Computed values

Calculations on the (111) facet of YSn₃ (Pm-3m) (t_film = 5.3 Å) with PBEsol (remark: doubtful) yield a DOS near EF (about ±0.2 eV) of 0.507 states/eV per atom.
Calculations on the (11-20) facet of PtSeTe (P3m1) (t_film = 9.8 Å) with PET-OMat-S (machine-learned potential) yield a surface formation energy of 0.81 J/m2.